DFT results

With RPBE ΔSCF on r2SCAN+rVV10 geometries, we obtain for a Ru atom (in C7H5O2Ru; bonded to 7 C, and to 2 Ru of the surface) of reacted RuCpEt(CO)2 (split into C7H5O2Ru (on Ru) and C2H5 (on Ru)) on (0001) face of ruthenium with 25% of its hcp hollows filled by oxygen in a 2×2 superstructure (areal coverage of 0.99 per square nanometer) (remark: its lab check passed, but had no case like this; other products may be lower; less sure for a transition metal in a compound) a core-level Ru 3d5/2 binding energy (from the Fermi level, calibrated to one measured line) of 280.35 eV and a core-level Ru 3d5/2 binding-energy shift (relative to the substrate's own line) of 0.36 eV.